| Crystal | System | Method | Remark | Net Si growth per cycle (200 °C) [atoms/nm²] | Net Ta growth per cycle (200 °C) [atoms/nm²] | Net Si growth per cycle (300 °C) [atoms/nm²] | Net Ta growth per cycle (300 °C) [atoms/nm²] |
|---|---|---|---|---|---|---|---|
| thermal ALD process for TaSi2 with Ta(CH3O)5 as the first precursor and SiH2Cl2 as the second reactant on Si-terminated TaSi2(10-12) | doses: 10 Pa for 2 s then 100 Pa for 10 s, with 5 s purges | a mean-field microkinetic model on r²SCAN+rVV10//rev-vdW-DF2 (worse than guessing on published processes) | this model missed its lab check; growth from the precursor alone may be false; the model has no sink for the precursor's carbon, so any that stays limits growth; saturation is unsure, as dense layers rebuild the surface; no growth of TaSi2, with solid SiC favoured; that may be false, as this functional puts deposition too far uphill | 0.00 | 0.00 | 0.00 | 0.00 |